free-standing Hf<sub>0.5</sub>Zr<sub>0.5</sub>O<sub>2</sub> slab (parent phase: antipolar orthorhombic Pbca, orientation: (210), cation layers: 8), indexed on a 10.0 × 5.2 × 5.1 Å cell, Hf and Zr in alternate planes, with 3 H2O taken up on each face per 73 Å² cell
functional: r2SCAN+rVV10
remark: not checked against measurements; sensitive to the arrangement of H
mean cation Bader charge in cation layer 7 (counted from the face with the higher vacuum level): 2.68 e
mean cation Bader charge in cation layer 8 (counted from the face with the higher vacuum level): 2.65 e